First-principles data

CdSn2I4Br2 (C2/m) was studied in rVV10, where its Hill shear modulus equals 7.42 GPa, its polycrystalline Young's modulus (Hill) equals 19.54 GPa, its highest Γ-point phonon frequency of the simulation cell equals 137.9 1/cm and its Voigt-Reuss-Hill Poisson ratio ν_VRH equals 0.317.

Within DFT-PBEsol, pyrite PdSe2 (P = 4 GPa) is found to have a Hill shear modulus of 28.11 GPa, a polycrystalline Young's modulus (Hill) of 78.09 GPa, a Voigt-Reuss-Hill Poisson ratio ν_VRH of 0.389, a v_L (polycrystal) of 4.443 km s⁻¹, a v_t (polycrystal) of 1.893 km s⁻¹ and a Debye temperature from elastic constants of 240.2 K.

Within MACE-MPA-0 (machine-learned potential), ordered Cd0.5Zn0.5In2O4 (R3m) is found to have a Hill shear modulus of 43.10 GPa, a polycrystalline Young's modulus (Hill) of 116.5 GPa, an elastic tensor component C11 of 211.4 GPa, an elastic tensor component C12 of 105.0 GPa, an elastic tensor component C13 of 88.95 GPa and an elastic tensor component C33 of 194.1 GPa.

Ca4BiSeSI (I-4m2) was studied in DFT-PBEsol, where its Hill shear modulus equals 25.75 GPa, its polycrystalline Young's modulus (Hill) equals 63.77 GPa, its highest Γ-point phonon frequency of the simulation cell equals 221.2 1/cm, its Voigt-Reuss-Hill Poisson ratio ν_VRH equals 0.238, its v_L (polycrystal) equals 4.115 km s⁻¹ and its v_t (polycrystal) equals 2.413 km s⁻¹.

Within DFT-PBEsol, GaVO4 (C2/m) is found to have a Hill shear modulus of 61.30 GPa, a polycrystalline Young's modulus (Hill) of 163.0 GPa, a highest Γ-point phonon frequency of the simulation cell of 942.2 1/cm, a Voigt-Reuss-Hill Poisson ratio ν_VRH of 0.329, a v_L (polycrystal) of 7.301 km s⁻¹ and a v_t (polycrystal) of 3.682 km s⁻¹.

YZrCu (P4/nmm) was studied in MACE-MPA-0 (machine-learned potential), where its Hill shear modulus equals 19.27 GPa, its polycrystalline Young's modulus (Hill) equals 53.06 GPa, its elastic tensor component C11 equals 82.99 GPa, its elastic tensor component C12 equals 66.81 GPa, its elastic tensor component C13 equals 65.29 GPa and its elastic tensor component C33 equals 86.43 GPa.

Na3YP2O8 (C2/m) was studied in SevenNet-0+D3(BJ) (machine-learned potential), where its Hill shear modulus equals 35.52 GPa, its polycrystalline Young's modulus (Hill) equals 90.12 GPa, its Voigt-Reuss-Hill Poisson ratio ν_VRH equals 0.269, its v_L (polycrystal) equals 5.808 km s⁻¹, its v_t (polycrystal) equals 3.267 km s⁻¹ and its Debye temperature from elastic constants equals 467.6 K.

Within EAM (force field), MgTiNi2 (Fm-3m) is found to have a Hill shear modulus of 32.77 GPa, a polycrystalline Young's modulus (Hill) of 90.75 GPa, an elastic tensor component C11 of 147.6 GPa, an elastic tensor component C12 of 122.7 GPa, an elastic tensor component C44 of 61.20 GPa and a Voigt-Reuss-Hill Poisson ratio ν_VRH of 0.385.

Within MACE-MPA-0 (machine-learned potential), Mg2ZrSO3 (Cm) is found to have a Hill shear modulus of 40.10 GPa, a polycrystalline Young's modulus (Hill) of 103.1 GPa, a highest Γ-point phonon frequency of the simulation cell of 604.3 1/cm, a ΔH_mix relative to Mg2ZrO4 (C2/m) and Mg2ZrS4 (C2/m) of 70.02 meV per atom, a Voigt-Reuss-Hill Poisson ratio ν_VRH of 0.285 and a v_L (polycrystal) of 6.252 km s⁻¹.

Within DFT-PBEsol, AlPS2Se2 (P1) is found to have a Hill shear modulus of 14.71 GPa, a polycrystalline Young's modulus (Hill) of 36.24 GPa, a Voigt-Reuss-Hill Poisson ratio ν_VRH of 0.232, a v_L (polycrystal) of 3.595 km s⁻¹ and a v_t (polycrystal) of 2.124 km s⁻¹.

AgAl7 (P-1) was studied in PET-OMAD-S (machine-learned potential), where its Hill shear modulus equals 30.92 GPa, its polycrystalline Young's modulus (Hill) equals 82.24 GPa, its Voigt-Reuss-Hill Poisson ratio ν_VRH equals 0.330, its v_L (polycrystal) equals 5.682 km s⁻¹, its v_t (polycrystal) equals 2.863 km s⁻¹ and its Debye temperature from elastic constants equals 376.7 K.

Ca2N2H (C2/c) was studied in PET-OMat-S (machine-learned potential), where its Hill shear modulus equals 28.73 GPa, its polycrystalline Young's modulus (Hill) equals 73.06 GPa, its Voigt-Reuss-Hill Poisson ratio ν_VRH equals 0.271, its v_L (polycrystal) equals 6.155 km s⁻¹, its v_t (polycrystal) equals 3.449 km s⁻¹ and its Debye temperature from elastic constants equals 463.3 K.

AgCu3Pt2 (P3m1) was studied in EAM (force field), where its Hill shear modulus equals 45.49 GPa, its polycrystalline Young's modulus (Hill) equals 123.5 GPa, its elastic tensor component C11 equals 241.2 GPa, its elastic tensor component C12 equals 129.2 GPa, its elastic tensor component C13 equals 89.70 GPa and its elastic tensor component C33 equals 214.2 GPa.

Within GFN1-xTB (tight binding), Al3PAs2 (P3m1) is found to have a Hill shear modulus of 31.06 GPa, a polycrystalline Young's modulus (Hill) of 80.92 GPa, an elastic tensor component C11 of 117.8 GPa, an elastic tensor component C12 of 47.94 GPa, an elastic tensor component C13 of 39.49 GPa and an elastic tensor component C33 of 126.0 GPa.

TiNbSi (P4/nmm) was studied in PET-OMat-S (machine-learned potential) (remark: doubtful: the cell is unstable against strain in DFT), where its Hill shear modulus equals 35.15 GPa, its polycrystalline Young's modulus (Hill) equals 97.82 GPa, its elastic tensor component C11 equals 181.2 GPa, its elastic tensor component C12 equals 180.4 GPa, its elastic tensor component C13 equals 80.57 GPa and its elastic tensor component C33 equals 306.0 GPa.

Within PET-MAD-S 1.6 (machine-learned potential), RbAlSi (P-6m2) is found to have a Hill shear modulus of 25.03 GPa, a polycrystalline Young's modulus (Hill) of 60.93 GPa, an elastic tensor component C11 of 108.4 GPa, an elastic tensor component C12 of 32.44 GPa, an elastic tensor component C13 of 6.39 GPa and an elastic tensor component C33 of 49.62 GPa.

ZrPtPdZn (I-4m2) was studied in PET-OMat-S (machine-learned potential), where its Hill shear modulus equals 32.24 GPa, its polycrystalline Young's modulus (Hill) equals 90.34 GPa, its elastic tensor component C11 equals 156.1 GPa, its elastic tensor component C12 equals 145.9 GPa, its elastic tensor component C13 equals 141.5 GPa and its elastic tensor component C33 equals 216.8 GPa.

YLuTaAsO8 (I-4m2) was studied in DFT-PBEsol, where its Hill shear modulus equals 49.52 GPa, its polycrystalline Young's modulus (Hill) equals 132.8 GPa, its elastic tensor component C11 equals 238.6 GPa, its elastic tensor component C12 equals 56.89 GPa and its elastic tensor component C13 equals 91.08 GPa.

Within PET-OMat-S (machine-learned potential), BaSr3Pd (Pm-3m) is found to have a Hill shear modulus of 9.71 GPa, a polycrystalline Young's modulus (Hill) of 24.81 GPa, an elastic tensor component C11 of 34.27 GPa, an elastic tensor component C12 of 10.80 GPa, an elastic tensor component C44 of 8.55 GPa and a Voigt-Reuss-Hill Poisson ratio ν_VRH of 0.278.

Cs2ThAu2Te4 (C2/m) was studied in DFT-r2SCAN, where its Hill shear modulus equals 8.45 GPa, its polycrystalline Young's modulus (Hill) equals 22.10 GPa, its Voigt-Reuss-Hill Poisson ratio ν_VRH equals 0.307, its v_L (polycrystal) equals 2.146 km s⁻¹ and its v_t (polycrystal) equals 1.131 km s⁻¹.

Within DFT-PBEsol, Mg3HgZn2S2Se4 (P1) is found to have a Hill shear modulus of 19.07 GPa, a polycrystalline Young's modulus (Hill) of 51.40 GPa, a highest Γ-point phonon frequency of the simulation cell of 338.1 1/cm, a ΔH_mix relative to Mg2ZnSSe2 (Imm2) and Hg2ZnSSe2 (Imm2) of 1.016 meV per atom, a Voigt-Reuss-Hill Poisson ratio ν_VRH of 0.348 and a v_L (polycrystal) of 4.247 km s⁻¹.

MgCu6In (P-6m2) was studied in PET-OMAD-S (machine-learned potential), where its Hill shear modulus equals 38.91 GPa, its polycrystalline Young's modulus (Hill) equals 104.8 GPa, its elastic tensor component C11 equals 154.8 GPa, its elastic tensor component C12 equals 94.38 GPa, its elastic tensor component C13 equals 80.23 GPa and its elastic tensor component C33 equals 212.4 GPa.

Within PET-OMat-S (machine-learned potential), Al8N5P3 (P3m1) is found to have a Hill shear modulus of 53.95 GPa, a polycrystalline Young's modulus (Hill) of 141.2 GPa, an elastic tensor component C11 of 197.7 GPa, an elastic tensor component C12 of 63.80 GPa, an elastic tensor component C13 of 88.79 GPa and an elastic tensor component C33 of 239.1 GPa.

Cd6ZrO8 (Fm-3m) was studied in PBEsol+U+D3(BJ)-ATM, where its Hill shear modulus equals 45.75 GPa, its polycrystalline Young's modulus (Hill) equals 123.0 GPa, its elastic tensor component C11 equals 194.5 GPa, its elastic tensor component C12 equals 100.7 GPa and its elastic tensor component C44 equals 44.99 GPa.

Within PET-OMAD-S (machine-learned potential), CdPbBi2 (I-42d) is found to have a Hill shear modulus of 8.36 GPa, a polycrystalline Young's modulus (Hill) of 23.19 GPa, an elastic tensor component C11 of 39.13 GPa, an elastic tensor component C12 of 30.93 GPa, an elastic tensor component C13 of 31.45 GPa and an elastic tensor component C33 of 42.74 GPa.

Within DFT-PBEsol, NaCaAsO4 (I-4) is found to have a Hill shear modulus of 11.14 GPa, a polycrystalline Young's modulus (Hill) of 30.44 GPa, an elastic tensor component C11 of 63.73 GPa, an elastic tensor component C12 of 34.81 GPa and an elastic tensor component C13 of 30.08 GPa.

Within DFT-PBEsol, Ba2TiPdO6 (Fm-3m) is found to have a Hill shear modulus of 98.71 GPa, a polycrystalline Young's modulus (Hill) of 248.4 GPa, an elastic tensor component C11 of 300.6 GPa, an elastic tensor component C12 of 106.9 GPa and an elastic tensor component C44 of 99.95 GPa.

Mg3Hf2ZrIr3Al3 (Imm2) was studied in PBE0, where its Hill shear modulus equals 74.60 GPa, its polycrystalline Young's modulus (Hill) equals 193.4 GPa, its highest Γ-point phonon frequency of the simulation cell equals 374.5 1/cm, its ΔH_mix relative to MgZrIrAl (F-43m) and MgHfIrAl (F-43m) equals -0.146 meV per atom, its Voigt-Reuss-Hill Poisson ratio ν_VRH equals 0.296 and its v_L (polycrystal) equals 5.074 km s⁻¹.

Within SevenNet-0 (machine-learned potential), Mn3Pb (P63/mmc) is found to have a Hill shear modulus of 37.39 GPa, a polycrystalline Young's modulus (Hill) of 94.31 GPa, an elastic tensor component C11 of 129.5 GPa, an elastic tensor component C12 of 58.20 GPa, an elastic tensor component C13 of 18.12 GPa and an elastic tensor component C33 of 145.5 GPa.

Rb2BeO2 (Ibam) was studied in BEEF-vdW, where its Hill shear modulus equals 10.11 GPa, its polycrystalline Young's modulus (Hill) equals 26.58 GPa, its Voigt-Reuss-Hill Poisson ratio ν_VRH equals 0.315, its v_L (polycrystal) equals 3.131 km s⁻¹ and its v_t (polycrystal) equals 1.628 km s⁻¹.

Within PET-OMat-S (machine-learned potential), Al2B2As3P (Pm) is found to have a Hill shear modulus of 59.22 GPa, a polycrystalline Young's modulus (Hill) of 146.4 GPa, a highest Γ-point phonon frequency of the simulation cell of 622.0 1/cm, a ΔH_mix relative to AlBP2 (Pmn21) and AlBAs2 (Pmn21) of 30.41 meV per atom, a Voigt-Reuss-Hill Poisson ratio ν_VRH of 0.236 and a calculated Vickers hardness (empirical relation) of 8.943 GPa.

Within PET-OMat-S (machine-learned potential), RbSbTe2 (R3m) is found to have a Hill shear modulus of 12.10 GPa, a polycrystalline Young's modulus (Hill) of 31.14 GPa, an elastic tensor component C11 of 39.49 GPa, an elastic tensor component C12 of 15.79 GPa, an elastic tensor component C13 of 17.31 GPa and an elastic tensor component C33 of 39.88 GPa.